DFT results

compound  case  method  remark  result
gas-phase ion-pair formation e⁻ + Ir(MeCp)(C4H6) → Ir(C4H6)⁺ + MeCp⁻ + e⁻  ligand: butadiene  PBE0-D3(BJ)//ωB97X-D3(BJ)  not checked against measurements  thermochemical reaction threshold ΔE(0 K) 10.14 eV
gas-phase reaction MoOBr3 + H2 → Mo(O)HBr2 + HBr  -  CCSD(T)//PBE0-D3(BJ)  not checked against measurements  one-step enthalpic barrier at 298 K, measured from the isolated reactants 104.0 kJ mol⁻¹
GaP (gallium phosphide)  Cu incorporated on the Ga sublattice (Cu_Ga), 1×10²⁰ cm⁻³ of defects in the -2 charge state, neglecting phonon-carrier scattering  r2SCAN + T-matrix and Boltzmann transport  this method missed its lab check on dopants that give free carriers; the defect's scattering is probably a little low; the change in the bonds probably reaches beyond the atoms calculated  decrease in the lattice contribution to the thermal conductivity at room temperature 19 %; 300 K thermal resistivity rise due to defects 2.2 m K/kW
bare Co(0001) slab  MoCl5 adsorbed on a full inhibitor layer of (dimethylamino)trimethylsilane (bound by SiMe3(NMe2) → SiC5H14N* + ½ H2; 2.0 per nm²), less one molecule per cell,, slab cell with a surface area of 1.47 nm²  r2SCAN+rVV10  not checked against measurements  adsorption energy of the intact molecule, negative when bound -5.25 eV
amorphous InGaZnO4 (a-InGaZnO4)  O atom (bonded to 2 Ga and 2 Zn; to 1 Ga and 2 Zn without the defect; 2.61 Å from the defect) at an O vacancy holding one H (charge +1; as H on metal; the missing O was bonded to 2 Ga and 2 Zn; nearest metals Zn at 1.7 Å, Ga at 1.7 Å, Ga at 2.3 Å, Zn at 2.6 Å and Zn at 3.6 Å)  DFT (r2SCAN)  such values missed their lab check; a learned potential made the glass  oxygen-17 quadrupolar coupling C_Q 3.69 MHz; quadrupolar asymmetry parameter η_Q 0.69
β-Si3N4(0001) termination carrying 6.0 NH2 + 6.0 NH per nm²  surface N atom (bonded to 2 Si, and to Al of the adsorbate; 1.4 Å below the adsorbate-free surface's top heavy atom) beside the adsorbed product of the step N-AlMe2* + NH3 → N-AlMe(NH2)* + CH4 (earlier: AlMe3 monomer binds at N-H and loses Me as CH4), surface concentration Γ = 0.67 nm⁻²  r2SCAN ΔSCF on r2SCAN+rVV10 geometries  its lab check passed, but had no case like this; the product may have lower forms  N 1s XPS peak position on a binding-energy scale zeroed at the adsorbate-free surface's vacuum level and calibrated with one measured line 399.93 eV; N 1s BE shift from the substrate signal -0.49 eV; initial-state component of the N 1s binding energy shift with respect to the substrate line -0.55 eV; N 1s core-level shift from the substrate line (final-state part only) 0.06 eV
gas-phase dissociation ZnEt(OSiMe3)⁻ → ZnEt + OSiMe3⁻  -  ωB97M-V//ωB97X-D3(BJ)  not checked against measurements; the ion is at best metastable  dissociation energy (T = 0 K) 1.63 eV
GaAs (gallium arsenide)  N–vacancy complex (N_As–V_Ga), charge -2, spin 1/2, about C1 symmetry, nucleus: As with 3 Ga at 2.44 to 2.47 Å, with the most spin  PBEsol on HSE06 geometries  the isotropic part lacks core polarization; in a test radical the isotropic part was over 25% off the all-electron value  Fermi contact hyperfine constant of ⁷⁵As 299 MHz; axial hyperfine interaction parameter b for ⁷⁵As (where A∥ = a + 2b) 71.3 MHz
amorphous indium gallium zinc oxide with an atomic ratio of In:Ga:Zn = 1:4:1  Ga atom (with a share of the trapped electrons; neighbours O at 1.96, 1.96 and 1.96 Å; nearest metal In at 2.67 Å; 1.53 Å from the defect) at an O vacancy holding one H (charge -1; as H on metal; the missing O was bonded to 1 In and 2 Ga; nearest metals Ga at 1.5 Å, In at 1.6 Å, Ga at 2.3 Å, Ga at 3.3 Å and Zn at 3.6 Å)  DFT (r2SCAN)  not checked against measurements; a learned potential made the glass; metals trap two of the electrons, and in HSE06 such forms are almost never as stable as charge +1; without the cell's charged background, about 0.2 eV higher per unit of positive charge; with the core hole its sign may differ  ΔE_B(Ga 1s, initial state) with respect to the pristine-film Ga average 0.70 eV; Ga 1s binding energy shift in the initial-state approximation, relative to the same atom without the defect -0.01 eV
wurtzite-type GaN with lanthanum substituted on 8.33% of the cation sites  (0001) film, +2% biaxial strain, one Ga44La4N48 SQS  r2SCAN+rVV10  not checked against measurements  static dielectric constant perpendicular to c at fixed strain 11.83; ε_zz (static, z ∥ c) at constant strain 12.69
transition state of the gas-phase reaction SiCl(CH3)3 + cyclo[NHSiH2NHSiH2] → Si(CH3)3(cyclo[NSiH2NHSiH2]) + HCl  singlet path; second reactant: a molecular model of a silazane ring of two Si; surface modeled: silicon nitride  ωB97X-D3(BJ)  -  modulus of the imaginary frequency ω‡ 116 cm-1; Hirshfeld charge of the first reactant fragment -0.27 e
wurtzite-type GaN with scandium substituted on 8.33% of the cation sites  (0001) film, +3% biaxial strain, one Ga44Sc4N48 SQS  DFT-PBEsol  not checked against measurements  c-axis longitudinal speed of sound under open-circuit conditions 7.26 km/s